compound & functional & migration barrier [eV] \\
\hline
Ge hopping along Si⁰-Ge(for Si³⁺)-O at a Si(001)/SiO2 interface, model A (entry 1: Si-Si 2.39 Å, Si-O-Si 118°) & HSE06 (CP2K, on relaxed structures) & 0.9 \\
Si migration along O-Si⁴⁺-O at the Si(111)/SiO₂ interface (model A, around site 12, Si-O-Si angles 133° and 130°) & HSE06 (VASP, on relaxed structures, hybrid on mesh: True) & 0.0300 \\
O hopping along O-Si⁴⁺-O in amorphous SiO2, model B (around 125: Si-O-Si 150° and 145°) at +3.0% strain & r2SCAN (VASP, on a learned potential's structure) & 2.25 \\
P hopping along Si³⁺-O-Si⁴⁺ at a Si(110)/SiO2 interface, model A (across 19: Si-O-Si 143°) at +3.5% strain & HSE06 (VASP, on relaxed structures, arrangements: 3, test path: True) & 0.13 \\